Computed values

crystal & case & functional & remark & anisotropic part (A∥ − A$_{iso}$)/2 of the ⁶³Cu hyperfine interaction [MHz] \\
\hline
zinc oxide & ($\mathrm{Cu_{Zn}}$–$\mathrm{Na_{Zn}}$) defect complex, charge -1, spin 1/2, about Cs symmetry, nucleus: Cu with 4 O at 1.86 to 2.00 Å, part of the defect and with the most spin & PBEsol on HSE06 geometries & transition-metal guests' couplings missed their lab check; the orbital term is left out, and may be large & 171 \\